Compound & Space group & Case & Theory & Remark & Result \\
\hline
monoclinic HfO2 & P21/c & Ba on Hf's site next to a vacancy of O, charge -1, spin 1/2, on the O site with 3 Hf at a mean 2.08 Å, about C1 symmetry, nucleus: Hf with 6 O at 1.99 to 2.24 Å, 3.59 Å from the atom with the most spin & PBEsol on HSE06 geometries & hardly checked against measurements for such a metal; the orbital term is left out, and may be large; the isotropic part lacks core polarization & ¹⁷⁷Hf isotropic hyperfine parameter a_iso 135 MHz; ¹⁷⁷Hf anisotropic hyperfine parameter b (A∥ = a + 2b) 12.2 MHz \\
near-interfacial oxygen vacancy in the GeO₂/Ge(111) system & - & at a depth of 0.6 Å in amorphous GeO₂ from interface 1, 2-fold coordinated by Ge & HSE06 hybrid DFT & one site in one model; one charge is only metastable; not converged with the cell's size; this method missed its lab check; includes rebonding & ΔQ between the relaxed geometries of charge states +2 and 0 24.8 amu^½ Å \\
tetragonal SrTiO3 & I4/mcm & Os on Ti's site, net spin 0 μB at charge +4 and 1 μB at charge +3 & HISS & an unsure charge correction; depends on the cell's size; may include a distortion of the host itself; such values missed their lab check & relaxation energy in charge state +4, from the equilibrium geometry of charge state +3 0.85 eV; mean number of phonons emitted (Huang–Rhys factor) on relaxing in charge state +4 from the charge +3 geometry 16; ħω_eff, charge state q = +4, along the +4/+3 configuration coordinate 42 meV; relaxation energy in charge state +3, from the equilibrium geometry of charge state +4 0.88 eV; mean number of phonons emitted (Huang–Rhys factor) on relaxing in charge state +3 from the charge +4 geometry 17; ħω_eff, charge state q = +3, along the +4/+3 configuration coordinate 42 meV \\
α-Al₂O₃ & - & Hf replacing Al next to an Al vacancy, charge -3, spin 1/2, about C1 symmetry, nucleus: Al with 6 O at 1.81 to 2.00 Å, 3.42 Å from the atom with the most spin & HSE06 hybrid DFT & the isotropic part lacks core polarization & smallest-magnitude principal value of the ²⁷Al hyperfine tensor 19.1 MHz; intermediate-magnitude principal value of the ²⁷Al hyperfine tensor 19.8 MHz; ²⁷Al principal hyperfine constant Aii (largest in magnitude) 22.0 MHz \\
wurtzite AlN & P6₃mc, #186 & Hf replacing Al next to H at an interstitial site, q = -1, S = 1/2, approximately C1 symmetry & DD-PBE0 on HSE06 geometries & - & total spin population on the Al atoms 0.37 electrons; total spin population on the H atoms 0.00 electrons; total spin population on the Hf atoms 0.31 electrons; total spin population on the N atoms 0.32 electrons \\
HfSiO4 & I41/amd & Bi on Hf's site, charge 0, spin 1/2, about D2d symmetry, nucleus: Bi with 8 O at 2.21 to 2.35 Å, part of the defect and with the most spin & DD-PBE0 on HSE06 geometries & - & N↑ − N↓ in the atom's Voronoi cell 0.271 electrons \\
amorphous GaZnO_x (Ga/Zn = 2/1) & - & O atom (neighbours Ga at 1.86 Å (which has 4 O), Ga at 1.89 Å (3 O), Zn at 1.98 Å (4 O); 3.79 Å from the defect) at an O vacancy holding one H (charge 0; as H on metal; the missing O was bonded to 2 Ga and 1 Zn; nearest metals Ga at 1.8 Å, Ga at 1.9 Å, Zn at 3.3 Å, Ga at 3.3 Å and Ga at 3.3 Å) & HSE06 on r2SCAN geometries & a learned potential made the glass; the structure isn't a minimum in HSE06; it may ionize in a larger cell; this form is never the stable one in HSE06 & Ns↑ − Ns↓ in the atom's PAW sphere 0.011 electrons; p component of the local spin magnetization in the PAW sphere 0.052 electrons \\
La₂Si₂O₇ glass & - & reaction Si-O + H2 → Si-H + H-O of one molecule with one Si-O bond, at one 1.64 Å bond selected for low product energy, attacked Si coordinated by 4 O, leaving O by 1 Si and 2 La, its other bonds at 96° and 108° to the breaking bond & r2SCAN+rVV10 & a learned potential made the glass; other bonds change too & ZPE(pre-reaction complex) − ZPE(free molecule) − ZPE(empty glass) 0.16 eV; ΔZPE of reaction (vs. free molecule + bare glass) 0.23 eV \\